trigonal MoW₂Se₂Te₄ (P3m1), neutral tungsten vacancy (V_W) (next to 6 Te), 36-atom cell, from the pure elements by HSE06 (remark: doubtful: it includes the strain energy of another functional's geometry) => formation energy 2.92 eV
monoclinic Al₅InP₂As₄ (Pm), neutral oxygen interstitial (Oᵢ), 24-atom cell, from the pure elements by MS2 (remark: doubtful: it includes the strain energy of another functional's geometry) => formation energy -2.23 eV
orthorhombic ordered Sn₀.₁₂₅Ge₀.₁₂₅Si₀.₇₅ (Amm2), neutral germanium vacancy (V_Ge), 64-atom cell, from the pure elements by mBEEF (remark: doubtful: it includes the strain energy of another functional's geometry) => formation energy 4.15 eV
monoclinic ordered Mg₀.₂₅Cd₀.₃₇₅Zn₀.₃₇₅S (Pm), neutral fluorine interstitial (Fᵢ), 32-atom cell, from the pure elements by r2SCAN => formation energy -2.26 eV
Mg3AgIn12 (P4/mmm), neutral Mg vacancy (site 1 of 2), 32-atom cell, from the pure elements by r2SCAN => formation energy 0.35 eV
V2Te3 (R-3c), neutral Te-on-V antisite, 30-atom cell, Te-rich by r2SCAN (remark: doubtful) => formation energy 1.49 eV
monoclinic SnCuScS₃ (P2₁/m), neutral helium interstitial (Heᵢ), 36-atom cell, from the pure elements by HSE06 (remark: doubtful: it includes the strain energy of another functional's geometry) => formation energy 0.76 eV
monoclinic Sn₃MoS₄Te₄ (Cm), neutral molybdenum on the tin site (Mo_Sn) (3-fold site), 24-atom cell, from the pure elements by HSE06 (remark: doubtful: it includes the strain energy of another functional's geometry) => formation energy -0.65 eV
Pb7S3Se4 (C2/m), neutral Se-on-S antisite (site 2 of 2), 28-atom cell, from the pure elements by PBEsol (remark: doubtful: it relaxed to a cell whose proportions differ from the given one's by over 8%) => formation energy 0.04 eV
tetragonal Mg₅Sr (P4/mmm), neutral magnesium vacancy (V_Mg) (site 2 of 3), 54-atom cell, Mg-rich by r2SCAN+SOC (remark: doubtful: it includes the strain energy of another functional's geometry) => formation energy 0.66 eV
tetragonal AuCaBa₂ (P4/mmm), neutral calcium vacancy (V_Ca), 32-atom cell, from the pure elements by HSE06 (remark: doubtful: it includes the strain energy of another functional's geometry) => formation energy 0.80 eV
rutile-type SiO₂, neutral oxygen vacancy (V_O), 24-atom cell, O-rich by MACE-MPA-0 (machine-learned potential) => formation energy 7.53 eV
orthorhombic IrWHf₂O₈ (Cmm2), neutral hafnium vacancy (V_Hf) (site 2 of 2), 24-atom cell, from the pure elements by r2SCAN+rVV10 (remark: doubtful: it includes the strain energy of another functional's geometry) => formation energy 8.80 eV
orthorhombic SnGaMg₁₄ (Amm2), neutral magnesium vacancy (V_Mg) (site 6 of 7), 32-atom cell, from the pure elements by PET-MAD-S 1.6 (machine-learned potential) => formation energy 0.62 eV
triclinic Al₇Ag₄ (P1), neutral silver vacancy (V_Ag) (site 4 of 4), 33-atom cell, Al-rich by r2SCAN+rVV10 (remark: doubtful: it includes the strain energy of another functional's geometry) => formation energy 0.73 eV
rhombohedral Ac₂SH₄ (R3̄m), neutral sulfur vacancy (V_S), 49-atom cell, from the pure elements by PBEsol => formation energy 4.65 eV
rhombohedral Mo₂BaK₂O₈ (R3̄m), neutral oxygen vacancy (V_O) (2-fold site), 26-atom cell, from the pure elements by HSE06 (remark: doubtful: it includes the strain energy of another functional's geometry) => formation energy 4.76 eV
tetragonal AlGa₄Au₃Ca₂ (P4̄m2), neutral calcium vacancy (V_Ca), 30-atom cell, from the pure elements by SevenNet-0 (machine-learned potential) => formation energy 2.43 eV
rhombohedral CuCo₃TaTi (R3m), neutral titanium on the tantalum site (Ti_Ta), 24-atom cell, from the pure elements by optB88-vdW (remark: doubtful: it includes the strain energy of another functional's geometry) => formation energy -0.31 eV
quadruple perovskite CdCu₃Fe₄O₁₂, neutral copper on the iron site (Cu_Fe), 40-atom cell, from the pure elements by r2SCAN (remark: doubtful) => formation energy 2.64 eV
monoclinic MoTa₆C₇ (C2/m), neutral carbon vacancy (V_C) (site 3 of 4), 42-atom cell, from the pure elements by PET-OMat-S (machine-learned potential) => formation energy 0.00 eV
triclinic AlGaS₃ (P1), neutral aluminum vacancy (V_Al) (4-fold site), 30-atom cell, from the pure elements by PET-OMat-S (machine-learned potential) => formation energy 4.70 eV
monoclinic Nb₅TaAs₂P₄ (Cm), neutral niobium vacancy (V_Nb) (site 3 of 5), 36-atom cell, from the pure elements by PBEsol => formation energy 4.89 eV
MgAu6Zn5 (C2/m), neutral Zn vacancy (site 2 of 3), 24-atom cell, from the pure elements by HSE06 (remark: doubtful: it includes the strain energy of another functional's geometry) => formation energy 0.67 eV